{"compound": "zinc-blende GaAs", "space_group": "F-43m", "system": "As on Ga's site next to Si on Ga's site, charge +1, Cs symmetry, local vibrational mode: the 3rd highest of 3", "method": "r²SCAN", "remark": "the cell may be too small", "change in harmonic wavenumber when the defect's silicon-28 atom is replaced by silicon-30 [cm^-1]": -10.0}
{"compound": "Ge", "system": "defect pair of O at an interstitial site and a substitutional P dopant, at the measured lattice, charge +1, Cs symmetry, local vibrational mode: the highest of 4, shared by the defect's O and P", "method": "r²SCAN", "Δω_harm (¹⁶O → ¹⁸O at the defect O) [cm^-1]": -42.7}
{"compound": "GaN", "system": "defect pair of a N self-interstitial and a B atom occupying a Ga lattice site, charge +1, Cs symmetry, local vibrational mode: the 8th highest of 8, in a phonon gap", "method": "r²SCAN", "remark": "its lab check passed, but had no case like this", "harmonic ¹⁴N → ¹⁵N isotope shift for the defect N atom [cm^-1]": -4.3, "Δω_harm (¹¹B→¹⁰B at defect B) [cm^-1]": 0.9, "Δω_harm (¹⁴N → ¹⁵N, one N at 1.27 Å from the defect N) [cm^-1]": -3.6}
{"compound": "4H-CSi", "space_group": "P6_3mc", "system": "defect pair of a Mg atom occupying a Si lattice site and an As atom occupying a Si lattice site, 4H polytype, charge -1, C1 symmetry, local vibrational mode: the 3rd highest of 5, mostly of atoms other than the defect's Mg, in a phonon gap", "method": "r²SCAN", "remark": "its lab check passed, but had no case like this; the structure may be metastable in r2SCAN", "Δω_harm (²⁴Mg → ²⁶Mg at the defect Mg) [cm^-1]": -1.3, "change in harmonic vibrational frequency when carbon-13 replaces one carbon-12 atom 2.09 Å from the defect's magnesium [cm^-1]": -17.1}
{"compound": "ordered Hf0.5Zr0.5O2", "space_group": "Pc", "system": "defect pair of H at an interstitial site and a W atom occupying a Hf lattice site, polar orthorhombic phase, Hf and Zr in alternate (001) planes, charge -2, C1 symmetry, local vibrational mode: the highest of 3, mainly a stretch of W-H", "method": "r²SCAN", "H→D isotope shift of the defect's harmonic vibrational frequency [cm^-1]": -573.1, "harmonic isotopic frequency ratio ω_H/ω_D (D substituted for the H atom of the defect)": 1.408}
{"compound": "C", "space_group": "Fd-3m", "system": "S on C's site next to interstitial H, charge -1, Cs symmetry, local vibrational mode: the 2nd highest of 3, a bend or wag of H across its bond to S", "method": "r²SCAN", "H→D isotope shift of the defect's harmonic vibrational frequency [cm^-1]": -531.9, "harmonic isotopic frequency ratio ω_H/ω_D (D substituted for the H atom of the defect)": 1.361}
{"compound": "zinc-blende Si0.5Ge0.5", "system": "defect pair of the Si vacancy and a B atom occupying a Si lattice site, an ordered alloy, charge 0, Cs symmetry, local vibrational mode: the 3rd highest of 3, mainly a stretch of Ge-B", "method": "r²SCAN", "remark": "the cell may be too small; may depend on the cell's size and k-points", "Δω_harm (¹¹B→¹⁰B at defect B) [cm^-1]": 21.4}
{"compound": "2H-WS2", "space_group": "P63/mmc", "system": "N on S's site next to Ta on W's site, 2H polytype, at the measured lattice, charge 0, Cs symmetry, local vibrational mode: the highest of 4", "method": "r²SCAN", "harmonic ¹⁴N → ¹⁵N isotope shift for the defect N atom [cm^-1]": -19.9}
{"compound": "InP", "system": "defect pair of H at an interstitial site and a Cd atom occupying an In lattice site, charge 0, C3v symmetry, local vibrational mode: the 3rd highest of 3 found about its light atoms, mostly of atoms other than the defect's H, in a phonon gap", "method": "r²SCAN", "remark": "its lab check passed, but had no case like this", "H→D isotope shift of the defect's harmonic vibrational frequency [cm^-1]": -2.5, "harmonic isotopic frequency ratio ω_H/ω_D (D substituted for the H atom of the defect)": 1.011}
{"compound": "rutile O2Sn", "system": "defect pair of a N atom occupying an O lattice site and a Ga atom occupying a Sn lattice site, charge +4, C1 symmetry, local vibrational mode: the highest of 4 found about its light atoms", "method": "r²SCAN", "remark": "its lab check passed, but had no case like this", "harmonic ¹⁴N → ¹⁵N isotope shift for the defect N atom [cm^-1]": -21.6, "Δω_harm (¹⁶O → ¹⁸O at an O site 1.26 Å from the defect N) [cm^-1]": -21.8}
{"compound": "corundum (Al2O3)", "system": "defect pair of a Si atom occupying an Al lattice site and a C atom occupying an O lattice site, charge +1, C1 symmetry, local vibrational mode: the only one, shared by the defect's C and Si", "method": "r²SCAN", "remark": "its lab check passed, but had no case like this", "change in harmonic wavenumber when the defect's silicon-28 atom is replaced by silicon-30 [cm^-1]": -6.5, "¹²C→¹³C isotope shift of the harmonic frequency for the defect's C atom [cm^-1]": -24.4}
{"compound": "cubic O3Sc2", "space_group": "Ia-3", "system": "defect pair of H at an interstitial site and the Sc vacancy, charge -2, C1 symmetry, local vibrational mode: the 3rd highest of 3, a bend or wag of H across its bond to O", "method": "r²SCAN", "Δω_harm (¹⁶O → ¹⁸O at an O site 0.98 Å from the defect H) [cm^-1]": -3.2}
{"compound": "cubic O3Y2", "space_group": "Ia-3", "system": "defect pair of a Hf atom occupying an Y lattice site and an Al atom occupying an Y lattice site, charge -1, C1 symmetry, local vibrational mode: the highest of 2 found about its light atoms, mainly a stretch of O-Al", "method": "r²SCAN", "remark": "its lab check passed, but had no case like this", "Δω_harm (¹⁶O → ¹⁸O at an O site 1.76 Å from the defect Al) [cm^-1]": -23.8}
{"compound": "alpha-quartz SiO2", "space_group": "P3221", "system": "C on Si's site next to interstitial Cu, charge 0, C1 symmetry, local vibrational mode: the highest of 3, mainly a stretch of O-C", "method": "r²SCAN", "remark": "its lab check passed, but had no case like this", "¹²C→¹³C isotope shift of the harmonic frequency for the defect's C atom [cm^-1]": -25.9, "Δω_harm (¹⁶O → ¹⁸O at an O site 1.28 Å from the defect C) [cm^-1]": -34.5}
{"compound": "bixbyite In2O3", "space_group": "Ia-3", "system": "interstitial O, charge -2, C3 symmetry, local vibrational mode: the 2nd highest of 3, mostly of atoms other than the defect's O", "method": "r²SCAN", "remark": "its lab check passed, but had no case like this", "Δω_harm (¹⁶O → ¹⁸O at the defect O) [cm^-1]": -0.8}
{"compound": "HfO2", "space_group": "Pca2_1", "system": "defect pair of the O vacancy and a Si atom occupying a Hf lattice site, charge +2, at a 3-fold site of O, C1 symmetry, local vibrational mode: the highest of 2, mainly a stretch of O-Si", "method": "r²SCAN", "remark": "its lab check passed, but had no case like this; the structure may be metastable in r2SCAN", "change in harmonic wavenumber when the defect's silicon-28 atom is replaced by silicon-30 [cm^-1]": -7.2, "Δω_harm (¹⁶O → ¹⁸O at an O site 1.67 Å from the defect Si) [cm^-1]": -21.6}
{"compound": "2H-WSe2", "space_group": "P63/mmc", "system": "O on Se's site next to a vacancy of W, 2H polytype, at the measured lattice, charge -2, C1 but nearly Cs symmetry, local vibrational mode: the 2nd highest of 3, an asymmetric W-O-W stretch", "method": "r²SCAN", "remark": "the ground state's spin is unsure", "Δω_harm (¹⁶O → ¹⁸O at the defect O) [cm^-1]": -25.2}
{"compound": "rhombohedral perovskite AlLaO3", "system": "N atom occupying an O lattice site, charge +3, C1 symmetry, local vibrational mode: the highest of 3 found about its light atoms", "method": "r²SCAN", "remark": "its lab check passed, but had no case like this", "harmonic ¹⁴N → ¹⁵N isotope shift for the defect N atom [cm^-1]": -9.5}
{"compound": "zinc-blende AlAs", "space_group": "F-43m", "system": "O on As's site next to O on As's site, charge +2, C2v symmetry, local vibrational mode: the 6th highest of 10 found about its light atoms, in a phonon gap", "method": "r²SCAN", "remark": "its lab check passed, but had no case like this; further local modes may be missing", "change in harmonic vibrational wavenumber when oxygen-18 replaces both oxygen-16 atoms of the defect [cm^-1]": -7.1}